Simulation summary

1. isolated slab with 6 metal-atom layers built from bulk ferroelectric Pca21 ZrO2 in the (111) orientation, polar axis c, with 1 × (OH⁻ added on the positive face and H⁺ added on the negative face), doped with 2 Gd for Zr and 1 O vacancy per 46 Å² cell, dopants in the outermost cation layer at the polarization's positive face: r2SCAN on r2SCAN+rVV10 geometries (remark: not checked against measurements; includes a lasting rearrangement of the host; sensitive to the arrangement of H) doping-induced shift of the vacuum level at the positive polar face relative to that at the negative polar face -0.80 eV
2. gallium zinc oxide (amorphous, 5 Ga per 1 Zn), Ga atom (bonded to 4 O; to 5 O without the defect; 3.51 Å from the defect) at an O vacancy holding two H (charge 0; as two H on metals; the missing O was bonded to 3 Ga; nearest metals Ga at 1.7 Å, Ga at 1.9 Å, Ga at 2.0 Å, Ga at 3.2 Å and Zn at 3.2 Å): HSE06 on r2SCAN geometries (remark: such values missed their lab check; a learned potential made the glass; includes a lasting rearrangement of the glass) C_Q (e²qQ/h) of ⁷¹Ga 21.8 MHz
3. the reaction SiICH3* → SiCH3* + I* on Mo/Si-terminated tetragonal MoSi2(110): optB88-vdW//rev-vdW-DF2 (remark: the same calculation in rev-vdW-DF2 missed its lab check; the saddle has no imaginary mode on a rigid slab) Ea from the adsorbed reactant 0.01 eV
4. pristine MgO(100), surface Mg atom (bonded to 5 O, and to I of the adsorbate; level with the adsorbate-free surface's top heavy atom; one of 2 alike) beside intact adsorbed SiH2I2, coverage 0.71 per nm²: PBEsol ΔSCF on r2SCAN+rVV10 geometries (remark: its lab check passed, but had no case like this; its calibration, in a metal, may not carry over) Mg 2p3/2 BE (vs. E_vac of the adsorbate-free surface, one-point calibration to experiment) 53.69 eV